DFT results

- BaCa2Ti2H14 [I4/mmm, tetragonal]: r2SCAN + spin-orbit coupling VB spin splitting 0.00 meV, valence-band spin-splitting coefficient α 0.00 eV Å, spin splitting of the conduction band 0.00 meV, k-linear conduction-band spin-splitting coefficient 0.00 eV Å
- SrCuIrO6 [C2, monoclinic]: DFT (r2SCAN) C44 27.7 GPa, C55 38.0 GPa, C66 34.0 GPa, C15 13.0 GPa, C25 -20.7 GPa, C35 2.2 GPa
- Ta5GaB2 [I4/mcm, tetragonal]: DFT (r2SCAN) color coordinate L* 75, CIELAB a* (+ red, − green) 0.00, color parameter b* 3, C* value in CIELAB color space 3
- K3NdSi2O7 [P63/mcm, hexagonal]: DFT (r2SCAN) E(VB) − E(VB−1) 0.00 eV
- MgScO(BO3) [Pmc21, orthorhombic]: DFT (r2SCAN) electron effective mass 1.70 m0
- Mn7B3 [P63mc, hexagonal]: DFT (r2SCAN) Vzz at the B nucleus -0.65 ×10²¹ V/m², asymmetry parameter of the electric field gradient at B 0.00, modulus of the boron nuclear quadrupole coupling e²Qq/h 0.639 MHz, highest B NQR frequency 0.320 MHz
- C12H14N2O4Zn [P-1, triclinic]: DFT (r2SCAN) bandgap (r2SCAN, SOC not included) 1.88 eV
- Y3Cu2B2N3 [I4/mmm]: DFT (r2SCAN) absorption cross section per unit volume of a small sphere in water from 400 to 700 nm 20 μm²/μm³, absorption cross section per unit volume of a small sphere in water from 700 to 1350 nm 14 μm²/μm³
- LiTl3O2 [C2/m, monoclinic]: r2SCAN+rVV10 me*[010] 0.19 m0, electron effective mass at 3° from the c axis 0.60 m0, effective electron mass at 3° to the a* axis 1.5 m0
- Ba2YWO6 [C2/m, monoclinic]: r2SCAN+U oxygen 2p occupation number per atom 5.0, band center ε_2p − E_VBM of occupied O states -4.08 eV
- CuScGeTe3 [Cmcm, orthorhombic]: r2SCAN+rVV10 interband contribution to ε2 at 0.5 eV 1.5, interband contribution to ε2 at 0.75 eV 1.6, interband contribution to ε2 at 1 eV 4.6, interband contribution to ε2 at 1.25 eV 5.3, interband contribution to ε2 at 1.5 eV 9.2, interband contribution to ε2 at 2 eV 24
- Cs2OsF6 [P-3m1, trigonal]: DFT (r2SCAN) cesium 5p occupation number per atom 6.0, band center ε_5p − E_VBM of occupied Cs states -8.04 eV, osmium 5d occupation number per atom 5.4, band center ε_5d − E_VBM of occupied Os states -3.97 eV, fluorine 2p occupation number per atom 5.6, band center ε_2p − E_VBM of occupied F states -5.52 eV